DFT results

When La2FeAlO6 [I4/m, No. 87] is calculated with SOGGA11-X (remark: not the ground state; doubtful), the computed widest gap near the Fermi level is 6.287 eV.
We ran DFT (r2SCAN) on BaMg2Au [R3m, No. 160] and found that its lattice constant a is 4.807 Å and its lattice constant c is 18.22 Å.
When a Sb_S center in KNa2PO3S [Cm, No. 8] (1 in 4) is calculated with DFT (r2SCAN), the substitution energy is 3.79 eV.
When an As_Ge center in Y4Ge2N [I4/mmm, No. 139] (1 in 10) is calculated with r2SCAN+SOC (remark: doubtful: it includes the strain energy of another functional's geometry), the substitution energy is -0.76 eV.
We ran r2SCAN+D3(BJ)-ATM on a (010)-oriented surface of TiMoAl2 [Imm2, No. 44] (10.5 Å film) and found that its surface energy is 2.21 J/m².
We ran DFT-PBEsol on CoNiAl3 [P3m1] and found that its density of states within about 0.4 eV of the Fermi level is 0.547 states/eV per atom and its energy of mixing from Co2Al3 and Ni2Al3 in the P-3m1 structure is -3.855 meV/atom.
We ran HSE03 on a (110)-oriented surface of Ti4IrCu [P4/mmm, No. 123] (6.4 Å film) (remark: doubtful: it includes the strain energy of another functional's geometry) and found that its surface energy is 2.26 J/m².
When a Fe_Ca center in CaTi2O4 [Cmcm, No. 63] (1 in 6) is calculated with DFT-PBEsol, the substitution energy is 5.20 eV.
When a neutral Vac_Mo center (site 6 of 6) in HfVMo14 [Cmmm, No. 65] (32-atom cell, from the pure elements) is calculated with MACE-MPA-0 (machine-learned potential), the formation energy is 2.92 eV.
When a (100)-oriented surface of Ac2Cu2O5 [C2/m, No. 12] (12.7 Å film) is calculated with HISS, the work function is 4.18 eV.
We ran DFT-PBEsol on a neutral H interstitial in La2Pd4InSi3 [P-4m2] (30-atom cell) and found that its density of states within about 0.4 eV of the Fermi level is 0.542 states/eV per atom.
When a (0001) slab of Ir (about 13 Å thick, with Ru for the outermost Ir) is calculated with TASK, the work function is 4.69 eV.
When a neutral C_i center in Sc2TeSe [P-6m2, No. 187] (48-atom cell, from the pure elements) is calculated with r2SCAN+rVV10, the formation energy is 1.83 eV.
We ran DFT-PBEsol on a (110) slab of Sc2CoGa (about 9 Å thick, with Cu for the outermost Ga) and found that its mean distance to the nearest neighbour is 2.532 Å, its height between the outermost atoms is 6.950 Å and its distance from a replaced site to the nearest atom of the rest of the film is 2.602 Å.
When Hf3WPd4Si4 [Pm, No. 6] is calculated with optB86b-vdW (remark: doubtful: it includes the strain energy of another functional's geometry), the formation energy is -0.75 eV per atom.
When a (11-20)-oriented surface of Pt3Cu [R-3m, No. 166] (5.4 Å film) is calculated with hybrid DFT (HSE06), the density of states within about 0.2 eV of the Fermi level is 0.822 states/eV per atom.
When a neutral V_Pt center in ZrTa2Pt2Se10 [P-3m1, No. 164] (45-atom cell, from the pure elements) is calculated with DFT (LDA) (remark: doubtful: it includes the strain energy of another functional's geometry), the formation energy is 3.18 eV.
We ran HISS on a (110)-oriented surface of Ni3ZnAl2 [P4/mmm, No. 123] (6.1 Å film) and found that its density of states within about 0.2 eV of the Fermi level is 0.270 states/eV per atom.
We ran MACE-MPA-0 (machine-learned potential) on a (110)-oriented surface of Co2PdNi2 [I4/mmm, No. 139] (3.6 Å film) and found that its surface energy is 1.95 J/m².
We ran PET-OMat-S+D3(BJ) (machine-learned potential) on Sb substituting for S (site 3 of 3) in Rb2Ag4S3 [C2/m] (1 in 12) and found that its substitution energy is 1.93 eV.
When a (100)-oriented surface of Y2VAsO8 [I-4m2, No. 119] (3.5 Å film) is calculated with vdW-DF-cx (remark: doubtful: it includes the strain energy of another functional's geometry), the surface energy is 0.81 J/m².
When Ti3CrRu4 [P4/mmm, No. 123] is calculated with PBEsol+DMFT, the largest lasting moment of a d shell in the paramagnet is 1.981 μB and the largest instantaneous moment of a d shell is 2.741 μB.
When a Ba_Sr center in Sr2Pt3Sn [R-3m, No. 166] (1 in 8) is calculated with hybrid DFT (HSE06), the density of states within about 0.4 eV of the Fermi level is 0.369 states/eV per atom.
We ran hybrid DFT (HSE06) on Na2TlPO4 [I-42m, No. 121] and found that its computed band gap is 4.77 eV.